Calculated properties

- B33 NiZr, (010) facet, film thickness 9.9 Å: PBEsol D(E) averaged from about 0.2 eV below to about 0.2 eV above EF 0.882 states/eV per atom
- monoclinic ZnMg2 in C2/c, (001) facet, film thickness 12.4 Å: MACE-MPA-0 (machine-learned potential) surface energy γ 0.55 J m⁻²
- 2H-VS2 in P6_3/mmc, 2D sheet, 2-layer stack: LDA D(E) averaged from about 0.2 eV below to about 0.2 eV above EF 0.638 states/eV per atom, spin polarization around the Fermi energy -15.41 %, max. atomic spin moment ms 0.762 μB
- cubic FeS2: HSEsol calculated bandgap energy 1.94 eV